Calculated properties

1. Mg2SeTe (P4/mmm): WC hole effective mass (harmonic mean over directions) 0.314 mₑ